Calculated properties

compound; system; functional; remark; surface energy σ (mean of both faces, relative to the crystal and free H2O at 0 K) [J/m^2]; reaction energy per H₂O taken up by the bare film (negative if exothermic) [eV]
free-standing (011) slab of antipolar orthorhombic (Pbca) Hf₀.₅Zr₀.₅O₂ with 8 cation layers; Miller indices referred to a 10.0 × 5.2 × 5.1 Å cell, alternating Hf and Zr planes, 3 H₂O adsorbed per 73 Å² cell on each surface; one-shot HSE06 on r²SCAN+rVV10 orbitals and geometries; the same calculation in r2SCAN+rVV10 missed its lab check; 0.5; -1.835